DFT results

| Crystal | Symmetry | Theory | Absorption cross section per unit volume of a small sphere in water from 400 to 700 nm [μm²/μm³] | Absorption cross section per unit volume of a small sphere in water from 700 to 1350 nm [μm²/μm³] |
|---|---|---|---|---|
| La8SiBi3Te4 | R-3m | r2SCAN+rVV10 | 11 | 7.2 |